VW (R-3m, no. 166)
functional: DFT-r2SCAN
remark: doubtful: it includes the strain energy of another functional's geometry
formation energy: 0.31 eV atom⁻¹

O8Ru2TiW (P2/m, no. 10), -0.75% strain applied along the [001] axis
functional: PET-MAD-S 1.6 (machine-learned potential)
average volume per atom: 10.7 Å³ per atom

HfZrN2 (P-6m2), +1.2% uniaxial strain along [0001]
functional: vdW-DF-C09
DOS within ~0.2 eV of EF: 0.296 states/eV per atom
energy relative to the unstrained structure: 2.917 meV per atom
uniaxial stress (tension positive): 6.040 GPa

rock-salt HfN
functional: DFT (LDA)
formation energy: -2.21 eV atom⁻¹
experiment: formation enthalpy = -88.2 kcal/mol (B1, 298 K)

ordered In0.75Al0.25Sb (Pmm2, no. 25)
functional: DFT-PBE
volumetric mass density: 5.113 g/cm^3
mean nearest-neighbour (NN) spacing: 2.786 Å
a-axis length: 4.619 Å
b lattice parameter: 9.253 Å
length of lattice vector c: 6.523 Å
mean Sb-site bond distance (CN = 4): 2.830 Å

CaHf2O6Sr (P4/mmm, no. 123), 3 GPa
functional: HSE06@PBE
computed smallest direct gap: 5.901 eV

PtSi (P213), on the lattice of NiSi
functional: DFT-PBE
remark: doubtful
DOS within ~0.2 eV of EF: 0.222 states/eV per atom

AuCu2Cl3 (Cmc21)
functional: DFT-PBEsol
average volume per atom: 19.5 Å³ per atom